RPBE gives the copper-containing Σ = 7 (321)[-111] symmetrical tilt boundary in face-centred cubic Al (0.84 solute atoms per nm²) (remark: the same calculation in r2SCAN missed its lab check) a segregation energy from its most stable site in bulk Al (negative if bound) (most stable site) of -0.35 eV.